Computed values

Within r2SCAN+D3(BJ), SnVPtS6 [Cm] (remark: doubtful: the cell and its end members may not have kept one structure) is found to have an energy of mixing from SnPt2S6 and SnV2S6 in the C2/m structure of 35.86 meV/atom.